Computed values

interstitial H in a stack of amorphous HfO2 between TiN(001) electrodes with 5.2 more O per nm², 2.4 Å from the electrode's outer plane at interface 1, 8.6×10¹³ per cm²
functional: DFT (PBEsol)
remark: one site in one model; not checked against measurements
defect formation energy at the electrode Fermi level, referenced to H2 molecules: -0.64 eV

Ag2Sr3 [R-3], r²SCAN geometry
functional: r²SCAN+SOC + Boltzmann transport with a constant mean free path
remark: not checked against measurements
transverse orbital magnetoresistance Δρ/ρ at Bλ = 100 T nm (averaged over three axes): 6.2 %
transverse orbital magnetoresistance Δρ/ρ at Bλ = 1000 T nm (averaged over three axes): 110 %
orbital Δρ/ρ (B ∥ I, three-axis average, Bℓ = 100 T nm): 3.5 %
orbital Δρ/ρ (B ∥ I, three-axis average, Bℓ = 1000 T nm): 45 %

MoSi2 [I4/mmm], Al on the Mo site
functional: r2SCAN meta-GGA
Al Bader charge: 2.02 e
magnetic moment on the Al atom: 0.0 μB
defect relaxation volume: 3.2 Å³
closest Al-Si contact: 2.66 Å
closest Al-Mo contact: 3.17 Å

isolated neutral F–Pb diatomic system, ΔE = E_pair − ΣE_atom, lowest electronic state identified
functional: scalar-relativistic MP2
remark: not checked against measurements
interaction potential at an internuclear distance of 0.8 Å: 229.4 eV

gas-phase reaction Ta(NtBu)(OiPr)3 → Ta(NtBu)H(OiPr)2 + Me2CO
functional: ωB97M-V//PBE0-D3(BJ)
remark: not checked against measurements; the saddle lies below the separated products
enthalpy of activation at 298 K (one step): 189.6 kJ mol⁻¹
Gibbs activation energy of the one-step reaction at 298 K and 1 bar: 187 kJ mol⁻¹
Gibbs activation energy of the one-step reaction at 500 K and 1 bar: 185 kJ mol⁻¹
Gibbs activation energy of the one-step reaction at 700 K and 1 bar: 183 kJ mol⁻¹

amorphous In-Zn oxide (In:Zn = 2:1), O atom (bonded to 1 In and 3 Zn; 2.45 Å from the defect) at an O vacancy holding two H (charge +2; as one H on metal and a hydroxyl; the missing O was bonded to 2 In and 2 Zn; nearest metals In at 2.0 Å, Zn at 2.1 Å, In at 2.7 Å, Zn at 3.3 Å and Zn at 3.4 Å)
functional: HSE06 on r²SCAN geometries
remark: such values missed their lab check; a learned potential made the glass
C_Q (e²qQ/h) of ¹⁷O: -2.37 MHz

Ru(0001), with a quarter layer of O in hcp hollows (2×2), etch step *Ru + *OH + HBr(g) → *Ru-Br + H2O(g) (HBr turning OH into H2O; once the site has reacted with 1 HBr), surface unit cell of 1.01 nm²
functional: r²SCAN+rVV10
remark: not checked against measurements; other bonds change too; the reference surface relaxed to a lower form
energy of reaction between the separated reactants and the separated products: -1.32 eV

a-In-Ga-O (In:Ga = 1:5) containing an H_i defect
functional: HSE06 + transition-state theory with r²SCAN prefactors
remark: a learned potential made the glass; the activation energy is too high, to judge by measurements
sample-to-sample standard deviation of the diffusion activation energy, charge +1, 100–400 °C: 0.15 eV

indium zinc oxide (amorphous, 1 In per 1 Zn), Zn atom (bonded to 4 O; 3.48 Å from the defect) at an O vacancy holding two H (charge 0; as two H on metals; the missing O was bonded to 3 In and 1 Zn; nearest metals Zn at 1.9 Å, In at 2.1 Å, In at 2.2 Å, In at 2.7 Å and Zn at 3.2 Å)
functional: LAK on r²SCAN geometries
remark: such values missed their lab check; a learned potential made the glass
C_Q (e²qQ/h) of ⁶⁷Zn: 16.7 MHz

EtSH adsorbed on W(110), with half a layer of O in threefold hollows (2×1), coverage 0.88 per nm², reacted: split into C2H5S (on W) and H (on W), 1 S-H bond opened
functional: r²SCAN+rVV10
remark: not checked against measurements; other products may be lower
adsorption energy of the reacted state relative to the gas-phase molecule (negative if exothermic): -2.60 eV

amorphous Al2O3 with 7.2 OH per nm², reaction O-H* + Mo(PhEt)2 → O-Mo(PhEt)(PhEt·H)* (Mo(PhEt)2 = bis(ethylbenzene)molybdenum) at a full inhibitor layer of ethanol (bound by EtOH + OH* → C2H5O* + H2O; 5.4 per nm²), 1.11 nm² cell
functional: HSE06-D3(BJ)//r²SCAN+rVV10
remark: not checked against measurements; a spectator ligand has slipped on or left its metal; one patch of a glass that a learned potential made; the slab has a lower form
ΔE_rxn (separated reactants → adsorbed products): 2.74 eV

IrNbSi [Pnma], r²SCAN meta-GGA geometry, axes labelled c, a, b from longest to shortest
functional: r²SCAN + Boltzmann transport with a constant relaxation time
remark: this method missed its lab check on Hall coefficients for a constant mean free path; a component's sign depends on the scattering that is assumed
ordinary RH at 295 K (H ∥ a, low-field limit, negative if electron-like): -3.90 ×10⁻¹⁰ m³/C
ordinary Hall effect (OHE) coefficient in a weak b-axis magnetic field at 295 K (negative for electrons): -0.568 ×10⁻¹⁰ m³/C
normal Hall coefficient at 295 K in a weak magnetic field parallel to c (negative for n-type conduction): -16.6 ×10⁻¹⁰ m³/C
295 K ordinary Hall coeff. (low field, avg. over directions, − for electrons, + for holes): -7.03 ×10⁻¹⁰ m³/C

Si(100)-(2×1), with one Cl on each dimer atom, etch step (*Si)SiCl3 + Cl(g) → *Si• + SiCl4(g) (Cl• breaking the last Si-Si back bond; once the site has reacted with 2 Cl2), 1.18 nm² cell
functional: RPBE//r²SCAN+rVV10
remark: r2SCAN+rVV10 missed its lab check on barriers; includes the strain of a crowded layer; its electronic state is in doubt; semilocal DFT tends to lower or remove radicals' barriers
barrier for the reverse step, starting from the adsorbed products: 6.09 eV

bare copper(111), reaction C6H4N3* + H2 → benzotriazole + H* at a full inhibitor layer of benzotriazole (bound by benzotriazole → C6H4N3* + ½ H2; 4.7 per nm²), 1.48 nm² surface unit cell, gas-phase pressure of 10 Pa
functional: transition-state theory on rev-vdW-DF2//r²SCAN+rVV10
remark: r2SCAN+rVV10 missed its lab check on layers' densities and losses
log10 of the rate constant of the reverse reaction in s⁻¹ at 250 °C: 5.3
lg of the reactive collision probability at the surface at 250 °C: -8.2

(0001)-oriented 4H-SiC with a single OH attached to every outermost silicon atom, Hf atom (in C6H18HfN3; bonded to 3 N, and to 3 O of the surface) of the adsorbed product of the step O-H* + Hf(NMe2)4 → O-Hf(NMe2)3* + HNMe2, areal coverage of 1.02 per square nanometer
functional: PBEsol ΔSCF on r²SCAN+rVV10 geometries
remark: not checked against measurements; an idealized termination; the product may have lower forms; less sure for a transition metal in a compound
Hf 4f7/2 binding energy shift relative to Hf bonded to 4 N in gas-phase Hf(NMe2)4: 0.11 eV

substitutional S on the Co site at the Σ3 (112)[1-10] symmetric tilt grain boundary in CoSi2 (fluorite structure), one Co atom replaced by solute per 1.04 nm² of GB, 1.1 Å from the boundary plane
functional: r2SCAN meta-GGA
remark: not checked against measurements
energy of the segregated solute minus that of the solute on a substitutional site in bulk CoSi2: -0.54 eV